Crystal, Symmetry, Case, Theory, Remark, Substitution energy [eV]
Ta3B2, "P4/mbm, tetragonal", "O atom occupying a B lattice site (O_B), 1/12 substitution", MACE-MPA-0 (machine-learned potential), -, 0.9
LaCu2BiO2Se2, P4mm, "Sb substituting for Bi, 1 in 4", MACE-MPA-0 (machine-learned potential), -, 0.3
Ba2RhBiN, P4/mmm, "O substituting for N, 1 in 6", HSE06, -, -2.6
zeta′-Au5Sn, -, "Ta atom occupying an Au lattice site (Ta_Au) (next to 10 Au and 2 Sn), 1/20 substitution", HSE06, -, 0.7
scheelite calcium tungstate, -, "Au atom occupying a W lattice site (Au_W), 1/8 substitution", r²SCAN+D3(BJ), -, 14.2
B2 CoFe, Pm-3m, "V substituting for Co, 1 in 16", optPBE-vdW, doubtful: it includes the strain energy of another functional's geometry, 0.0
Mn3Co4Si, "I4/mmm, tetragonal", "As atom occupying a Si lattice site (As_Si), 1/4 substitution", PBEsol, -, 1.1
MgScSe2, "R3m, rhombohedral", "P atom occupying a Se lattice site (P_Se) (site 1 of 2), 1/14 substitution", BEEF-vdW, doubtful: it includes the strain energy of another functional's geometry, 0.5
SrMnCr2O8, P-3, "Mo substituting for Cr, 1 in 6", r2SCAN, not the ground state; doubtful, -1.0
Ba2GeSe4, "P21/m, monoclinic", "P atom occupying a Se lattice site (P_Se) (site 2 of 3), 1/16 substitution", PBEsol, -, 2.2
Sb4Te3, "R-3m, rhombohedral", "P atom occupying a Sb lattice site (P_Sb) (site 2 of 4), 1/32 substitution", rVV10, -, 0.8
BaSn3S4, "Pm, monoclinic", "Al atom occupying a Sn lattice site (Al_Sn) (site 3 of 3), 1/12 substitution", PBEsol, -, 0.1
HfPd2Cu, Pmmn, "Nb substituting for Hf, 1 in 8", SevenNet-l3i5 (machine-learned potential), -, 1.5
In2HfSiO7, "Cm, monoclinic", "Ge atom occupying an In lattice site (Ge_In), 1/6 substitution", r²SCAN+rVV10, -, 2.2
CrFe4Ir, "F-43m, cubic", "Rh atom occupying an Ir lattice site (Rh_Ir), 1/4 substitution", r2SCAN, -, 0.1
Pd3Ge4, "R-3m, rhombohedral", "Co atom occupying a Pd lattice site (Co_Pd) (next to 7 Ge and 1 Pd), 1/12 substitution", r²SCAN+rVV10, -, 0.4
Ca2IrSn8, "P4/mmm, tetragonal", "Sr atom occupying a Ca lattice site (Sr_Ca), 1/8 substitution", LDA, doubtful: it includes the strain energy of another functional's geometry, -0.1
ordered SnS1.2Se0.8, "Cm, monoclinic", "In atom occupying a Sn lattice site (In_Sn) (next to 6 S), 1/10 substitution", optB86b-vdW, doubtful: it includes the strain energy of another functional's geometry, 0.6
CaIrP, P213, "Co substituting for Ir, 1 in 8", LDA, -, 0.4
Cs2PbCrCl6, I4/m, "Bi substituting for Pb, 1 in 4", PET-OMat-S (machine-learned potential), -, 1.2
K7NbAs4, Pmn21, "Rb substituting for K (3-fold site), 1 in 14", PET-OMat-S (machine-learned potential), -, 0.1
Ca6Ge2O, "P21/c, monoclinic", "S atom occupying an O lattice site (S_O), 1/4 substitution", mBEEF, doubtful: it includes the strain energy of another functional's geometry, 2.3
WTiC2, P31m, "Nb substituting for Ti (3-fold site), 1 in 9", HSE06, -, -0.1
FrRbSb3, "Fmmm, orthorhombic", "P atom occupying a Sb lattice site (P_Sb) (site 1 of 2), 1/18 substitution", HSE06, -, 0.2